platinum palladium nickel silicide (Pt₃Pd₄NiSi₈) (#6), -3% uniaxial strain along [100] by LDA => volume 14 Å³ per atom
TaNb3O8 (Cmmm) by PET-OMAD-S (machine-learned potential) => volume 12 Å³ per atom
AsIn₅P₄ (#119), +1.5% biaxial strain in the (001) plane by PET-MAD-S 1.6+D3(BJ) (machine-learned potential) => volume 26 Å³ per atom
SrPbTi2O6 (P4/mmm), +2% biaxial strain in the (001) plane by r2SCAN => volume 12 Å³ per atom